Q: What does r²SCAN+rVV10 give for a full inhibitor layer of (dimethylamino)dimethyl(octyl)silane (bound by SiMe2(nOct)(NMe2) + H* → SiC10H23* + C2H7N) on model SiOCH: methylated a-SiO2, 2.8 Si-CH3 nm⁻², 1.4 OH nm⁻² (grafting density 0.7 molecules/nm², 1.45 nm² simulation cell) (remark: one more molecule would fit; one patch of a glass that a learned potential made; the slab may have a lower form)?
A: The highest occupied level of the slab (relative to vacuum) is -6.56 eV and the lowest unoccupied level of the slab (relative to vacuum) is -1.23 eV.

Q: What does HSE06 (relaxed in HSE06) give for N on O's site in amorphous InGaZnO4 (at an O site originally bonded to Ga at 1.86 Å, Zn at 1.97 Å, In at 2.21 Å) (remark: a learned potential made the glass; not checked against measurements, and a related check on crystals missed; one site in one model)?
A: The effective correlation energy U is -0.54 eV.

Task: estimate the PBEsol on HSE06 geometries result for O on N's site next to a vacancy of N in wurtzite AlN (P63mc) (charge -1, spin 1/2, about Cs symmetry, nucleus: N with 4 Al at 1.86 to 1.91 Å, 3.46 Å from the atom with the most spin, mean of 2 alike).
Answer: isotropic ¹⁴N hyperfine coupling a 22.2 MHz, axial ¹⁴N hyperfine coupling b (A∥ = a + 2b) 2.35 MHz, quadrupole coupling eQVzz/h of ¹⁴N 0.21 MHz and net spin on the atom (in its Voronoi cell) 0.055 electrons

Task: estimate the transition-state theory on HSE06-D3(BJ)//r²SCAN+rVV10 result for the reaction MoO2Cl2 → MoO2Cl* + Cl* at a full inhibitor layer of (dimethylamino)trimethylsilane (bound by SiMe3(NMe2) → SiC3H9* + C2H6N*; 0.8 per nm²) on clean amorphous HfO2 (at a gas pressure of 10 Pa, in a 1.19 nm² simulation cell) (remark: not checked against measurements; one patch of a glass that a learned potential made; the product can fall back, so it assumes a further step that takes 1 s; with estimated vibrations).
Answer: log10 of the net rate per site in s⁻¹, ignoring competing reactions (250 °C) -0.6, log10 of the net rate per site in s⁻¹, ignoring competing reactions (400 °C) -1.2 and log10 of the net rate per site in s⁻¹, ignoring competing reactions (550 °C) -3.3